- interstitial Ag atom in porous organosilicate glass (SiCOH) with two methyls per three Si atoms, charge +1, mean over cells: RPA on r²SCAN's orbitals (remark: not checked against measurements; the glass is a bond-switching model; a lower path may be missing; from 1 of 3 cells) change from r2SCAN in the barrier to migrate 10 Å from its lowest site -0.05 eV
- silver interstitial in amorphous Si3N4, charge +1, mean over cells: RPA on r²SCAN's orbitals (remark: not checked against measurements; a learned potential made the glass; a lower path may be missing; the guest binds to a flaw of the glass in some cells; from 1 of 4 cells) change from r2SCAN in the barrier to migrate 10 Å from its lowest site 0.05 eV
- an extra Al atom in amorphous Nb2O5, charge +3, mean over cells: RPA on r²SCAN's orbitals (remark: not checked against measurements; a learned potential made the glass; from 1 of 2 cells) change from r2SCAN in the barrier to migrate 10 Å from its lowest site 0.05 eV
- interstitial Ag atom in borosilicate glass with a B:Si ratio of 4:15, charge +1, mean over cells: RPA on r²SCAN's orbitals (remark: not checked against measurements; the glass is a bond-switching model; from 1 of 2 cells) change from r2SCAN in the barrier to migrate 10 Å from its lowest site -0.04 eV